Task: estimate the DFT (PBEsol) result for the O interstitial at the Σ5 (310)[001] symmetric tilt GB of CsCl-structured NiAl (1.29 solute atoms per nm²) (remark: not checked against measurements).
Answer: segregation energy from the same sort of site in bulk NiAl (negative if bound) (most stable site) -1.88 eV

Q: What does ωB97X-D3(BJ) give for gaseous SF (name: sulfur monofluoride)?
A: The S-F distance is 1.597 Å.

Q: What does harmonic transition-state theory on rev-vdW-DF2 give for the reaction Ti(N(CH3)2)2(Cp)* → Ti(N(CH3)2)(Cp)* + N(CH3)2* on Si-terminated TiSi(210) (axes b < c < a) (remark: this method missed its lab check on barriers)?
A: The log10 of the forward rate constant in s⁻¹ (200 °C) is 10.3, the log10 of the forward rate constant in s⁻¹ (300 °C) is 10.9, the log10 of the forward rate constant in s⁻¹ (400 °C) is 11.3 and the log10 of the backward rate constant in s⁻¹ (300 °C, per site at unit coverages) is 8.3.

Task: estimate the HISS result for missing O atom near the interface of amorphous Al₂O₃ with amorphous InGaZn₄O₇ (3.9 Å into the amorphous Al2O3 from interface 2, at a site bonded to 4 Al) (remark: one site in one model; one charge is only metastable; the same calculation in HSE06 missed its lab check).
Answer: transition level above valence band of amorphous InGaZn4O7 (+1/0) 4.26 eV

Q: What does PBEsol ΔSCF on r2SCAN+rVV10 geometries give for an F atom (in C2F3O2; bonded to C, and to Al of the surface) of reacted CF3COOH (split into C2F3O2 (on Al) and H (on O)) on bare (0001) surface of α-Al₂O₃ (coverage 0.73 per nm²) (remark: its lab check passed, but had no case like this; other products may be lower)?
A: The core-level F 1s binding energy (from the vacuum level of the adsorbate-free surface, calibrated to one measured line) is 693.59 eV.

Q: What does DFT (r2SCAN) give for an O atom (bonded to 4 In; 3.35 Å from the defect) at interstitial H (charge -1; as H on metal; nearest metals Zn at 1.8 Å, In at 1.8 Å, In at 2.6 Å, In at 3.2 Å and Ga at 3.3 Å) in InGaZnO₄ with an amorphous structure (remark: not checked against measurements; a learned potential made the glass; usually not the lowest form at this charge; includes a lasting rearrangement of the glass; without the cell's charged background, about 0.2 eV higher per unit of positive charge; with the core hole its sign may differ)?
A: The initial-state O 1s binding-energy shift (relative to its element's mean in the defect-free film) is 0.13 eV and the initial-state O 1s binding-energy shift (relative to the same atom without the defect) is 0.12 eV.

Task: estimate the PBE0-D3(BJ)//ωB97X-D3(BJ) result for the gas-phase dissociative ionization e⁻ + HfCpBr2 → HfBr2 + Cp⁺ + 2 e⁻ (remark: not checked against measurements).
Answer: thermochemical threshold energy at 0 K 12.98 eV

Q: What does transition-state theory on ωB97M-V//r2SCAN+rVV10 give for the reaction C4H12NSi* + H2O → C4H13NOSi + H* at a full inhibitor layer of bis(dimethylamino)dimethylsilane (bound by SiMe2(NMe2)2 + H* → SiC4H12N* + C2H7N; 0.7 per nm²) on methylated amorphous SiO2 (a model of SiOCH), with 2.8 Si-CH3 and 1.4 OH per nm² (1.45 nm² cell, gas at 10 Pa) (remark: r2SCAN+rVV10 missed its lab check on layers' densities and losses; one patch of a glass that a learned potential made; the slab may have a lower form)?
A: The log10 of the net rate per site in s⁻¹, ignoring competing reactions (150 °C) is -16.6, the log10 of the net rate per site in s⁻¹, ignoring competing reactions (250 °C) is -13.5, the log10 of the net rate per site in s⁻¹, ignoring competing reactions (350 °C) is -11.4 and the log10 of the net rate per site in s⁻¹, ignoring competing reactions (450 °C) is -9.8.

Task: estimate the hybrid DFT (HSE06) result for a hydrogen substitutional on nitrogen in wurtzite aluminium nitride (#186) (charge -1, 1 unpaired electron, H relaxed off the site, like an interstitial beside a vacancy) (remark: from a small supercell, whose images affect the defect strongly; rough, as a distortion around the defect is nearly unstable).
Answer: stretching force constant between H and Al (the 6th nearest Al among the neighbors of H and of its starting site) -0.1 eV/Å²

Task: estimate the harmonic transition-state theory on rev-vdW-DF2 result for the reaction HCHO* → CH2* + O* on Si-terminated IrSi(011) (axes b < a < c) (remark: this method missed its lab check on barriers).
Answer: log10 of the forward rate constant in s⁻¹ (200 °C) 1.1, log10 of the forward rate constant in s⁻¹ (300 °C) 3.2, log10 of the forward rate constant in s⁻¹ (400 °C) 4.8, log10 of the backward rate constant in s⁻¹ (300 °C, per site at unit coverages) 6.3 and log10 of the reaction probability per collision from the gas (300 °C) 0.0

Q: What does RPBE on rescaled r2SCAN geometries give for a free-standing 0.46 nm diameter [100] nanowire of Al3Sc (Pm-3m) (4 atoms per repeat, as Al3Sc) (remark: this method missed its lab check on elements' work functions)?
A: The work function is 3.58 eV.

Task: estimate the HISS result for interstitial H in amorphous In-Zn oxide (In:Zn = 1:5) (150-atom sample no. 2) (remark: a learned potential made the glass; not checked against measurements).
Answer: transition level below conduction band (+1/-1, between each charge's most stable site, counting only the hydride at -1) -0.89 eV and transition level below conduction band (+1/-1, between each charge's most stable site) -0.89 eV

Q: What does r2SCAN (VASP) give for Ge on Ga's site at the intrinsic stacking fault on (111) in GaP (F-43m) (charge +1, relative to its site in the bulk on the polar fault's lower-energy side) (remark: not checked against measurements; uncertain by about 0.005 eV from the potential step across the fault)?
A: The site energy (0.4 Å from the fault's middle towards the cation face, in hexagonal stacking) is 0.001 eV, the site energy (2.8 Å from the fault's middle towards the anion face, in hexagonal stacking) is 0.007 eV, the site energy (3.6 Å from the fault's middle towards the cation face, in cubic stacking) is -0.004 eV, the site energy (5.9 Å from the fault's middle towards the anion face, in cubic stacking) is 0.002 eV and the site energy (9.9 Å from the fault's middle towards the cation face, in cubic stacking) is 0.003 eV.

Q: What does RPBE on rescaled r2SCAN geometries give for the Cl–vacancy complex in cubic molybdenum (#229) (Cl next to 9 Mo) (remark: not checked against measurements)?
A: The binding energy of interstitial Cl to the vacancy (positive if they attract, without zero-point energy) is 5.72 eV and the binding energy of interstitial Cl to the vacancy (positive if they attract, with zero-point energy from r2SCAN) is 5.76 eV.

Task: estimate the HSE06-D3(BJ) on r2SCAN+rVV10 geometries result for an isolated HF molecule on unsupported graphene with a V6 pore (one hexagon removed) lined by 6 N atoms in place of C (remark: r2SCAN+rVV10 missed its lab check on the few such cases measured; partly strain, at r2SCAN+rVV10's lattice constant).
Answer: barrier to pass through the sheet from its physisorption well 0.41 eV

Task: estimate the r2SCAN-D4//ωB97X-D3(BJ) result for gas-phase dissociative attachment (e + RuH(PF₃)₃ → PF₃ + RuH(PF₃)₂⁻) (remark: not checked against measurements).
Answer: thermochemical threshold energy at 0 K -0.39 eV